Computed values

Cd(H2PO3)2·H2O(1-10) surface (P-1), terminated by H (out of HO), with H, O (out of HO) and O beneath, from the bulk band edges / r2SCAN+rVV10 / valence band maximum below the vacuum level: 7.67 eV
Mg2B2O5 (P-1), Li_{Mg} center, 2i, frac. coords. 0.27 0.63 0.9, growth conditions minimizing the defect's E_form / r2SCAN with HSE06 band edges (remark: further charges may be stable) / formation energy at the VBM for charge state 0: 1.48 eV / formation energy at the VBM for charge state -1: 3.38 eV
delafossite LuAgO2(01-12) surface (R-3m), O-terminated, with LuAg beneath / r2SCAN / E − E_VBM of occupied surface states: 0.18 eV / isotropic part of the surface stress tensor (positive for tension): 0.1 N/m
wurtzite ZnO (P63mc), Cu_{Zn}-Li_{i} associate / r2SCAN / (0/+) defect level above the top of the valence band: 0.61 eV
ordered Mg0.25Hg0.25Cd0.5S (I-42m), V_{Cd} center, at the defect's most favorable μ limit / r2SCAN+rVV10 with HSE06 band edges / defect formation energy at mid-gap: 2.27 eV
CsSm(CO3)2 (C2/c) / r2SCAN / volume: 14.8 Å^3/atom
AgMg2InTe4 (I-42m), Ag vacancy, in the growth that favours it most / r2SCAN+rVV10 with HSE06 band edges (remark: further charges may be stable) / formation energy at the VBM for charge state 0: 1.14 eV / formation energy at the VBM for charge state -1: 1.37 eV
PdB2O4 (I-42d, No. 122), erbium substitutional on palladium, 4a site (0, 0, 0), most favorable growth conditions for the defect / r2SCAN with HSE06 band edges (remark: further charges may be stable) / formation energy at the VBM for charge state +1: -0.16 eV / formation energy at the VBM for charge state 0: 2.03 eV
CaMgSe2 (R-3m), Pr_{Ca} center, at the defect's most favorable μ limit / r2SCAN with HSE06 band edges (remark: further charges may be stable) / formation energy at the VBM for charge state +1: -1.95 eV / formation energy at the VBM for charge state 0: 0.81 eV / formation energy at the VBM for charge state -1: 4.27 eV / formation energy at the VBM for charge state -2: 7.93 eV
VO2(M1) (P21/c), (001) facet, terminated by 2 O, with V beneath / r2SCAN / O surface-atom displacement along the outward normal, referenced to the slab center: 0.03 angstrom
C14H14N12O6Zn (P-1), V_{H} center, 2i site at (0.1, 0.56, 0.29), in equilibrium with the host's decomposition products / r2SCAN+rVV10 with HSE06 band edges / defect formation energy at mid-gap: 1.30 eV
AgPtAsS2(010) surface (Cmc21), Ag-terminated, with S beneath / r2SCAN / Ag surface-atom displacement along the outward normal, referenced to the slab center: -0.45 angstrom